Simulation summary

[HSE06 hybrid DFT] CSi3 (space group P-6m2, hexagonal), (0001) in-plane biaxial strain of +0.75% (remark: without LO-TO splitting): highest phonon wavenumber at q = 0 (without LO–TO splitting) = 792 cm^-1
[LAK] LaSi2Sb (space group P4/mmm, tetragonal) (remark: doubtful): density of states within about 0.4 eV of the Fermi energy = 0.513 states/eV per atom
[SevenNet-l3i5 (machine-learned potential)] Y6BiO12 (space group R-3): lowest q = 0 optical phonon frequency ν_opt (minus sign if imaginary) = 109.2 cm^-1
[DFT-LDA] Ca2BiSbO6 (space group C2/m, monoclinic) (remark: without LO-TO splitting): highest phonon wavenumber at q = 0 (without LO–TO splitting) = 652 cm^-1